SnPbSe₂ (space group Pmc2₁)
functional: HSE06 hybrid DFT
remark: doubtful: it includes the strain energy of another functional's geometry
excess enthalpy over a mechanical mixture of Pnma SnSe and Pnma PbSe: 26.96 meV atom⁻¹

SrZn₂AlSi (space group I4mm)
functional: r²SCAN+SOC
density of electronic states g(E) within roughly 0.4 eV on either side of the Fermi level: 0.225 states/eV per atom

CrTe2I (space group C2/m)
functional: HISS
net spin moment: 0.75 μB per atom

Ca₂Pd₃ (space group Cmce)
functional: DFT (PBEsol)
lowest optical-branch frequency at the BZ center (negative for an imaginary mode): 37.63 cm⁻¹

Ba2LaZrO6 (space group C2/m), neutral O vacancy (4-fold site), 30-atom cell, from the pure elements
functional: r2SCAN meta-GGA
energy of formation: -0.59 eV

Pb₃CdTe₄ (space group Cmmm)
functional: DFT-LDA
volume per atom: 31.1 Å^3/atom

Rh₂InSn (100) (space group I4/mmm), 6.5-Å-thick slab
functional: r2SCAN meta-GGA
vacuum work function: 4.54 eV

La7RuPt4 (space group Cm), Co substituting for Pt (site 4 of 4), 1 in 12
functional: HSEsol
density of electronic states g(E) within roughly 0.4 eV on either side of the Fermi level: 0.587 states/eV per atom

CN (space group Pnnm), substitutional B impurity at the C site, 1 in every 16 substituted
functional: HSE06 hybrid DFT
calculated largest gap near E_F: 4.361 eV
calculated HOMO-LUMO gap: 0.000 eV

MgTa₃B₈ (space group P6/mmm), neutral H in an interstitial position, 48 atoms/cell
functional: r2SCAN meta-GGA
greatest distance moved by any host atom: 0.075 Å

Ba8Au2P (space group C2/m), (001) surface, 14.8 Å film
functional: HSE06 hybrid DFT
density of electronic states g(E) within roughly 0.2 eV on either side of the Fermi level: 0.866 states/eV per atom

BaSr2Mg3O6 (space group C2)
functional: DFT (PBEsol)
longitudinal wave velocity of the polycrystalline aggregate: 5.731 km/s
polycrystalline shear wave velocity: 3.008 km/s
θ_D from the mean sound velocity: 400.2 K

Sc6ReO12 (space group R-3), neutral O vacancy (3-fold site), 38-atom cell
functional: r2SCAN meta-GGA
remark: doubtful: the cell isn't fully relaxed
total spin moment per cell: 4 μ_B
largest atomic spin magnetic moment: 1.078 μ_B

BaPtPd₂Ga₄ (space group R3̄m), substitutional Al impurity at the Ga site (13-fold site), 1 in every 16 substituted
functional: HSE06 hybrid DFT
substitutional energy: -0.62 eV

Rh₅Ga₂Ge (space group Pbam), neutral Ga-on-Rh antisite defect (next to 4 Ga, 1 Ge and 8 Rh), relative to the pure elements, supercell of 32 atoms
functional: r²SCAN+rVV10
remark: doubtful: it includes the strain energy of another functional's geometry
energy of formation: -0.08 eV

Zr2Zn2GaAl (space group P-6m2)
functional: rev-vdW-DF2
density of electronic states g(E) within roughly 0.2 eV on either side of the Fermi level: 0.381 states/eV per atom